Crystal & Symmetry & System & Theory & Remark & Result \\
\hline
an O vacancy with added NH near the interface of amorphous SiO2 on amorphous InGaZnO4 & - & 1.6 Å into the amorphous SiO2 from interface 1 & HSE06 hybrid DFT & one site in one model; the passivant doesn't stay bonded at the defect & M$_{tot}$ (spin) for charge state +2 0.00 μ_B \\
chlorinated monoclinic HfO$_2$($\bar{1}$11) (2.3 terminal Cl nm⁻², 6.9 bridging Cl nm⁻²) & - & one impact of a neutral 15 eV Ar atom, incident along the normal, aimed at a point 0.1 Å from the highest atom, which is Cl, on a line that passes 0.07 Å from Cl 2.1 Å above the top and 0.70 Å from Hf 0.2 Å below the top, slab at 0 K, at the moment of the greatest force on the projectile & RPBE on r2SCAN geometries & not checked against measurements; one trajectory, not a mean & system potential energy measured from that of the unperturbed target and the free projectile 8.10 eV \\
amorphous Si3N4 with 4.3 NH2 and 4.3 NH per nm² & - & band of the Si-N stretch of NH2 bonded to Si (the lower in wavenumber of 2 such; 2 modes per cell) at the reacting site after the step N-H* + SiMe3(NMe2) → N-SiMe3* + HNMe2, 1.2 nm² cell & DFT (PBEsol) & not checked against measurements; one small patch, and a learned potential made the glass; the product may have lower forms & IR intensity per cell with the field normal to the surface 3.7 km/mol \\
a-InGaZnO (In:Ga:Zn = 1:1:4) & - & 84 O atoms, no defects, quench #6 & r2SCAN with semicore states & such values missed their lab check; a learned potential made the glass & mean absolute C_Q(¹⁷O) (all sites) 3.01 MHz; mean abs(C_Q) of ¹⁷O (25 sites, O–metal CN = 3) 4.43 MHz; mean abs(C_Q) of ¹⁷O (59 sites, O–metal CN = 4) 2.41 MHz \\
SiN:H (Si-rich, amorphous, H content 13 at.%, model Si$_{52}$N$_{56}$H$_{16}$) & - & reaction Si-H + NH3 → Si-NH2 + H2 of one molecule with one Si-H bond, at one 1.48 Å bond picked as typical, with the attacked Si bonded to H at 1.48, N at 1.75, N at 1.77 and Si at 2.41 Å, and the leaving H to 1 Si & r2SCAN+rVV10 & this method missed its lab check on reaction energies; the glass is a bond-switching model; other bonds change too & E$_{products}$ − E$_{reactants}$ (free molecule and empty glass as reactants, byproduct removed to the gas phase) -0.39 eV \\
Al$_3$Ni$_2$ & P$\bar{3}$m1 & Zn diffusion via vacancies, Ni sublattice, paired with V_Ni, rich limits at the elemental references or the onset of spontaneous vacancy formation, other compounds not considered & optB86b-vdW on r2SCAN geometries & the same calculation in r2SCAN missed its lab check; an upper bound; diffusion in real samples may be far faster & E$_a$ for diffusion, equilibrium c$_v$, Ni-rich 4.57 eV; E$_a$ for diffusion, equilibrium c$_v$, Al-rich 3.03 eV \\
third transition state in the aqueous cleavage of the Si-Si bond of SiF3-SiH2CH3 (a cluster model of carbon-doped silicon) by HF2⁻ & - & 3 further explicit waters, etchant at 1 mol/L, associative path; at this point: Si-Si breaks and 2 H transfers & ωB97M-V/SMD//B3LYP-D4 & - & Si-Si Wiberg bond order (bond to the leaving group) 0.27; IAO charge on the central Si atom 1.96 e; IAO partial charge of the leaving silicon atom 0.22 e \\
gaseous RhCp(NCMe) & - & name: (acetonitrile)(cyclopentadienyl)rhodium & binary-encounter-Bethe (BEB) theory on G0W0 levels//ωB97X-D3(BJ) & not checked against measurements & peak electron-impact total ionization cross section (TICS) 26.1 Å²; electron kinetic energy at the ionisation cross-section peak (E$_{peak}$) 74 eV \\
β-ZrF4(100) & - & ligand transfer F* + SiFCl3 → Cl* + SiF2Cl2, which hands Cl to a top Zr atom (originally bonded to 6 F), 1.54 nm² cell & ωB97M-V//r2SCAN+rVV10 & not checked against measurements; the product has a lower form & ΔE$_{rxn}$ (separated reactants → separated products) 0.07 eV; desorption energy of the product molecule 0.71 eV \\
Si & Fd$\bar{3}$m & Re dopant at an Si lattice site, 1/2⟨110⟩{001} Lomer edge dislocation,, Burgers vector 1/2⟨110⟩, line along ⟨110⟩, glide plane (001), core structure: 5/7 ring, one defect per 15.4 Å of line & r2SCAN meta-GGA & the crystal between the cell's cores is strongly sheared & Re nearest-neighbour distance at the dislocation core (q = -1) 2.30 Å; net atomic charge of Re at the dislocation core from Löwdin population analysis, charge state -1 0.09 e; lowest-energy site to core center distance (q = -1) 5.2 Å; excess Voronoi volume, in the undecorated dislocation core, of the lowest-energy site for defect charge -1 -0.7 % \\
YF3(010) with one added YF3 unit & - & reaction Y(acac)2* + F* + Hacac(g) → Y(acac)3* + HF(g) at the added Y atom (originally bonded to 6 F), 1.66 nm² cell & rev-vdW-DF2//r2SCAN+rVV10 & not checked against measurements & reaction energy of the ligand's uptake 0.21 eV \\
GaSb & F$\bar{4}$3m & beryllium on the gallium sublattice at the Sb-core 90° Shockley partial dislocation, Burgers vector 1/6⟨112⟩, line along ⟨110⟩, glide plane (111), core structure: glide set, with the double-period reconstruction, one defect per 17.3 Å of line & dielectric-dependent r2SCAN hybrid on r2SCAN geometries & the same calculation in r2SCAN missed its lab check in Si; includes the potential of a charged line, which depends on the cell; an electronic state is unsure & defect–dislocation binding energy for q = -1, positive for attraction 0.33 eV \\
W substituting for Al at the coincidence interface of Al3Sc(111) with N-terminated WC-type TaN(0001) & - & one solute atom per 0.87 nm², matched at 1:4 surface cells, rotated by 0°, TaN strained by -1.6% and -1.6% & DFT (PBEsol) & not checked against measurements; an idealized interface, with no sites tried inside the TaN; a lower, rearranged form isn't counted & E$_{seg}$ at the most stable segregation site, relative to a substitutional site in bulk Al$_3$Sc (negative if bound) -0.25 eV \\
3C-SiC (space group F-43m) doped with 3.0×10²¹ cm⁻³ Zn occupying 6.25% of the C sites & - & neutral dopants arranged periodically, fixed undoped r2SCAN cell, without spin-orbit interaction & LAK on r2SCAN geometries & not checked against measurements; the valence band edge is ill-defined & theoretical mean height above the valence band edge of the majority-spin impurity band in the forbidden gap 1.19 eV; theoretical onset of the in-gap majority-spin impurity band (VBM set to zero) 0.80 eV; theoretical in-gap IB maximum, E$_{max}$ − E$_v$ (majority spin) 1.67 eV; occupied fraction of the impurity-derived majority-spin gap states 100 %; fraction of the majority-spin in-gap impurity band localized on Zn 29 %; total projected weight on Zn's neighbors of the in-gap impurity states in the majority spin channel 28 % \\
HfO2 on GaAs(110) & - & As dangling bond (backed by three Ga) (charge -1; 0.7 Å into the GaAs from the interface; nearest its centre are As at 0.0 Å, Ga at 2.4 Å and Ga at 2.4 Å) in a stack & PBEsol on HSE06 geometries & atoms' shifts narrowly missed their lab check; one small model of the interface & defect-induced initial-state As 3d core-level shift for one atom 4.1 Å from the defect center -0.23 eV; average initial-state As 3d BE shift due to the defect for 2 atoms 4.2 Å from its center -0.21 eV; defect-induced initial-state O 1s core-level shift for one atom 4.2 Å from the defect center -0.19 eV \\
TaH$_2$I$_3$ + AlH$_3$ → TaH$_3$I$_2$ + AlH$_2$I (gas-phase ligand exchange) & - & - & r2SCAN-D4//ωB97X-D3(BJ) & not checked against measurements; the saddle lies below the separated products & enthalpy barrier at 298 K with respect to the free reactants on the singlet potential energy surface -116.5 kJ mol⁻¹ \\
near-interface Si-N bond (regular, non-defective) in Si$_3$N$_4$ on polar-face Al$_{0.25}$Ga$_{0.75}$N & - & 1.1 Å into the amorphous Si3N4 from interface 2, the N face, (000-1), of Al0.25Ga0.75N against Si3N4, total charge 0, reaction: Si-N + HF → Si-F + H-N & HSE06 hybrid DFT & one path at one site in one model; the bonds that change differ from those named; may include a change elsewhere in the stack; not checked against measurements & E$_a$ (forward) 3.08 eV; reverse energy barrier 3.50 eV; total-energy change from initial to final state -0.42 eV \\
amorphous Al$_2$O$_3$ with 7.2 F/nm² & - & ligand transfer F* + SiCl3(CH3) → Cl* + SiFCl2(CH3), which hands Cl to a top Al atom (originally bonded to 2 O and 2 F), A = 1.11 nm² per surface cell & HSE06-D3(BJ)//r2SCAN+rVV10 & r2SCAN+rVV10 missed its lab check on barriers; a more strongly bound state lies off this path; one patch of a glass that a learned potential made; the barrier may be largely the molecule's release from another site; the surface is metastable, as it has a lower form & overall energy barrier, desorption included (largest energy rise from any state to any later state) 0.75 eV \\
B4 ZnO & - & substitutional Ag impurity at the Zn site complexed with the Zn vacancy, overall spin moment 2 μB when the defect charge is +1, 1 μB when it is 0 & DD-r2SCAN + one-dimensional multiphonon theory with HSE06 coupling & the spin is unsure; the carrier changes its orbital on the way; from an extrapolated curve; near or past the s-wave limit, so it only shows fast capture; such values missed their lab check badly, and real capture can be far faster & hole-capture cross section of the 0 charge state at 300 K, direct multiphonon process 3.7e-14 cm² \\
reaction Mo(CH2CHCH2)Cp(CO)2* → Mo(cyclo[CCHCHCHCH])(CH2CHCH2)(CO)2* + H* on Mo(321) precovered with 1.8 CH2CHCH2 per nm² & - & lateral cell area: 1.67 nm² & r2SCAN+rVV10//rev-vdW-DF2 & the same calculation in rev-vdW-DF2 missed its lab check on clean surfaces' barriers; the layer rearranges into a higher form than its reference, and a lower one may exist; the search may have missed a lower arrangement of the layer & apparent activation barrier, referenced to the gas-phase reactant -4.88 eV; change in transition-state energy from the clean surface, with both energies relative to the gas 0.52 eV \\
Mg_3 cluster on low-cristobalite SiO$_2$(101) with 4.9 single silanol groups per square nanometre & - & lowest-lying isomer found, unreacted with the support & r2SCAN+rVV10 & this method missed its lab check; may include a change of the surface itself & binding energy per atom relative to isolated adatoms (positive = bound) 0.26 eV; reaction energy for cluster(N) → cluster(N−1) + isolated adatom, all adsorbed 0.58 eV; energy per atom relative to the bulk metal 1.36 eV; average energy per atom needed to remove all atoms of the cluster from the surface to vacuum as free atoms 0.45 eV \\
amorphous oxide of In and Zn in the atomic ratio 1:1 & - & In atom (bonded to 5 O; 3.79 Å from the defect) at interstitial H (charge -1; as H on metal; nearest metals Zn at 1.6 Å, In at 2.0 Å, Zn at 2.4 Å, Zn at 2.7 Å and Zn at 3.1 Å) & r2SCAN meta-GGA & not checked against measurements; a learned potential made the glass; usually not the lowest form at this charge; includes a lasting rearrangement of the glass; without the cell's charged background, about 0.2 eV higher per unit of positive charge; with the core hole its sign may differ & initial-state chemical shift of the In 1s binding energy from its mean in the defect-free film 0.16 eV; initial-state indium 1s core-electron binding energy minus that of the same atom without the defect 0.00 eV \\
rutile GeO$_2$ (P42/mnm) with F/(F+O) = 1.04% (7.5×10²⁰ cm⁻³) & - & periodic charge-neutral doping, pristine r2SCAN lattice constants & r2SCAN meta-GGA & not checked against measurements & SOC correction to E$_F$ − E$_C$ in a rigid-band model of the pristine host at equal electron density 0.000 eV \\
4H-SiC(0001):H (1 H per top Si) & - & band of the antisymmetric C-H stretch of CH3 bonded to N (the highest in wavenumber of 3 such; 3 modes per cell) at the reacting site after the step Si-H* + Hf(NMe2)4 → Si-Hf(NMe2)3* + HNMe2, A$_{cell}$ = 1.0 nm² & rev-vdW-DF2 & not checked against measurements; the product may have lower forms & IR intensity per cell with the field normal to the surface 0.1 km/mol \\
a-InGaZnO (In:Ga:Zn = 1:1:2) & - & O atom (of a hydroxyl; neighbours Zn at 2.10 Å (which has 4 O), Zn at 2.13 Å (4 O), In at 2.19 Å (5 O); H at 0.989 Å; 0.99 Å from the defect) at interstitial H (charge -1; as a hydroxyl; nearest metals Zn at 2.5 Å, Zn at 2.6 Å, Ga at 2.7 Å, In at 2.9 Å and Zn at 3.0 Å) & HSE06 ΔSCF on r2SCAN geometries & a learned potential made the glass; metals trap two of the electrons, and in HSE06 such forms are almost never as stable as charge +1; includes a lasting rearrangement of the glass; without the cell's charged background, about 0.2 eV higher per unit of positive charge & O 1s XPS binding energy shift vs. the mean over O atoms in the defect-free film 1.00 eV \\
pristine Pt(111) & - & ordered monolayer of the phosphonic acid C11H25O4P (R-PO(OH)2 → RPO3H* + ½ H2, R = 11-hydroxyundecyl), areal density 3.75 nm⁻², 1-molecule supercell & rev-vdW-DF2 & not checked against measurements & monolayer formation energy per molecule from the uncoated substrate and the vapor (negative values favorable) -1.77 eV; monolayer formation energy per unit area from the uncoated surface and the gas (negative if favourable) -6.6 eV/nm²; surface work function prior to functionalisation 5.99 eV \\
bare Ge(100), with buckled dimers (p(2×2)) & - & band of the N-C stretch of CH3 bonded to N (mixed with the C-C stretch of CH3 bonded to C; the 3rd highest in wavenumber of 3 such; 3 modes per cell) at the reacting site after the step Hf(NEtMe)4 → Hf(NEtMe)3* + NEtMe*, 1.3 nm² cell & DFT (PBEsol) & not checked against measurements; another conformer than in r2SCAN+rVV10; the product may have lower forms & IR intensity per cell with the field normal to the surface 8.8 km/mol \\
amorphous In-Ga oxide (In:Ga = 2:1) & - & In atom (bonded to 6 O; 3.64 Å from the defect) at interstitial H (charge -1; as H on metal; nearest metals In at 2.0 Å, In at 2.0 Å, Ga at 3.0 Å, Ga at 3.2 Å and In at 3.5 Å) & HSE06 on r2SCAN geometries & such values missed their lab check, which had only other elements; a learned potential made the glass; usually not the lowest form at this charge; includes a lasting rearrangement of the glass & ¹¹⁵In quadrupolar coupling constant C_Q 97 MHz \\
lone Fe adatom on W-terminated WC(0001) with nothing else adsorbed & - & - & transition-state theory on RPBE with r2SCAN+rVV10's prefactor & the same calculation in r2SCAN+rVV10 missed its lab check on barriers & per-path rate constant for hopping in the lowest-barrier direction at 25 °C 7.5e+07 s⁻¹; per-path rate constant for hopping in the lowest-barrier direction at 100 °C 6.2e+08 s⁻¹; per-path rate constant for hopping in the lowest-barrier direction at 250 °C 6.9e+09 s⁻¹; per-path rate constant for hopping in the lowest-barrier direction at 400 °C 2.6e+10 s⁻¹ \\
orthorhombic Hf$_{0.5}$Zr$_{0.5}$O$_2$(100) film on an amorphous SiO$_2$ substrate & - & Hf atom (bonded to 1 H at 1.96 Å and 6 O at 1.97 to 2.80 Å; bonded to the added H; 1.3 Å into the orthorhombic Hf0.5Zr0.5O2 from the interface) at an O vacancy with added 2 H (charge 0; 0.3 Å into the amorphous SiO2 from the interface) in a stack & r2SCAN ΔSCF on HSE06 geometries & atoms' shifts narrowly missed their lab check; one small model of the interface; the alloy is an ordered stand-in; atoms move off their sites; the frozen core made Hf's shifts 21% too large in test molecules & ΔE$_B$(Hf 4f) relative to the mean defect-free o-Hf$_{0.5}$Zr$_{0.5}$O$_2$ line -0.29 eV \\
aqueous SiH$_2$(GeH$_3$)-GeH$_3$ + HF reaction (Si–Ge cleavage, SiGe cluster model) & - & 1 M etchant, 6 more waters treated explicitly, associative channel, distinct from the lowest-lying path found & ωB97M-V/SMD//B3LYP-D4 & this method missed its lab check; ωB97M-V's barriers for Ge and SiGe are far above those from measured etch rates & Gibbs free energy of activation ΔG‡ at 25 °C for the greatest climb from the reactants or any previously reached minimum 88.1 kJ mol⁻¹ \\
VSi2 & P6222 & He trapped at a vacancy of V, He next to 10 Si and 4 V & r2SCAN meta-GGA & not checked against measurements & interstitial He–vacancy binding energy without zero-point correction (positive = attractive) 3.76 eV; interstitial He–vacancy binding energy including zero-point energy (positive = attractive) 3.77 eV \\